Calculations on orthorhombic KGeNbO5 (Pna21) with HSE06 yield a calculated min. direct gap of 5.10 eV and a calculated band gap in the presence of spin-orbit coupling of 5.07 eV.
Calculations on rhombohedral SnInNaP2 (R3m) (temperature: 300, mass of: Na, mass: 1.0) with Boltzmann equation in r²SCAN+rVV10, with Na's mass set to 1 yield a share of κ_lat due to interband phonon tunnelling at room temperature (r2SCAN, Boltzmann equation, mass substitution on one element) of 0.66 %, a four-phonon contribution to the total scattering rate of heat-carrying phonons at room temperature with one element's mass modified (BTE, r2SCAN) of 11.9 %, a Λ50 at room temperature (phonon BTE, r2SCAN, mass of one element changed) of 56.1 nm, a κL along a at room temperature (BTE, r2SCAN, one element's mass modified) of 10.77 W m-1 K-1, a κl,b (300 K, BTE, r2SCAN, mass substitution on one element) of 10.77 W m-1 K-1 and a c-axis lattice thermal conductivity at room temperature from the Boltzmann transport equation in r2SCAN with the atomic mass of one element altered of 3.60 W m-1 K-1.
Calculations on orthorhombic SrCsI3 (Cmcm) with r²SCAN, averaged at 300 K, over all directions yield an avg. mh* of 2.80 mₑ.
Calculations on tetragonal Ta3Se2 (I4/mmm) with PBEsol yield a shear modulus of 40 GPa and an E-modulus of 100 GPa.
Calculations on trigonal BeOsGe (P3112) with r²SCAN yield a total magnetic moment per atom of 0.0 Bohr magnetons per atom.
With r²SCAN, we obtain for K2Na2Sr2Hg2BiSbAs2 (Pm) a shear modulus of 15 GPa and an E-modulus of 38 GPa.
Calculations on CuAu-type InMg with r²SCAN, from the optical spectrum yield a Drude plasma frequency of 9.61 eV.
With r²SCAN, we obtain for orthorhombic AlAcN2 (P212121) a ρ of 7.47 g/cm^3, a formation energy with respect to competing phases of 93 meV per atom and a cohesive energy Ec of 5.59 eV/atom.
Calculations on Sc6Ti2N7 (Fm-3m) with r²SCAN yield an E_f of -1.9 eV/atom.
With r²SCAN, we obtain for tetragonal Tc8V6Nb17O16 (P4mm) a shear modulus of 140 GPa and an E-modulus of 356 GPa.
With r²SCAN+rVV10, we obtain for Ti(SeO3)2 (Pa-3) a total magnetic moment per atom of 0.0 Bohr magnetons per atom.
Calculations on orthorhombic V2Ti2BeMgO8 (Cmc21) with r²SCAN+U with independent particles and r²SCAN+U's gap yield an IPA optical dielectric constant of 6.94, an α(589 nm) of 18.95 per μm and a photovoltaic efficiency limit for an absorber thickness of 30 nm of 14.3 %.
With r²SCAN+rVV10, we obtain for the (0001) surface plane of trigonal HfLi2As2 (P-3m1) a work function Φ of 2.5 eV.
Calculations on tetragonal LuLiF4 with r²SCAN yield a low-frequency dielectric constant of 8.
With LDA, we obtain for orthorhombic Mo2C an E_f of -0.2 eV/atom. Experiment gives Mo2C (Pbcn) a formation enthalpy of -52.3 kJ/mol (orthorhombic, 298 K).
Calculations on tetragonal Mg3Li2Rb2H2F8 (I4/mmm) with r²SCAN+rVV10 yield a calculated min. direct gap of 6.76 eV.
Calculations on Pd2CuSn4 (R-3m) (spin-orbit: if heavy) with the Boltzmann equation for a metal (on r²SCAN's electron-phonon coupling, with PBEsol's spin-orbit correction) yield a phonon-limited electrical resistivity at room temperature (r2SCAN, including any spin-orbit correction) of 14.91 uOhm cm, an e-ph-limited resistivity at room temperature, minimised over current direction of 13.13 uOhm cm, a maximum-to-minimum directional resistivity ratio of 1.56, a r2SCAN electron mean free path at room temperature, including any spin-orbit correction of 9.2 nm, a Drude relaxation time at room temperature (r2SCAN, with any spin-orbit correction) of 8.8 fs and a r2SCAN square-wire resistivity ρ (w = 8 nm, T = 300 K, any SOC correction included) of 27.7 uOhm cm.
With HSE06, we obtain for Zn2SnP2Te (I-4m2) a calculated energy gap of 1.3 eV.
With r²SCAN, we obtain for rhombohedral K2C8Br (R-3m) an E_f of -0.4 eV/atom.
Calculations on Au2Be3 (Cmcm) with r²SCAN yield a cell volume per atom of 12 A^3/atom.
Calculations on LiNbO3-type ScFeO3 (R3c) with r²SCAN+U yield a ρ of 4.54 g/cm^3 and a formation energy with respect to competing phases of 31 meV per atom.
With HSE06, we obtain for monoclinic ScCo3O6 (C2/m) a calculated energy gap of 4.1 eV.
With r²SCAN, we obtain for the (02-21) surface plane of rhombohedral Ti3ZnO7 (R3) a surface energy γ of 0.9 J/m2.
Calculations on orthorhombic OsFeCa2O6 (Pca21) with r²SCAN+U yield a total magnetic moment per atom of 0.0 Bohr magnetons per atom.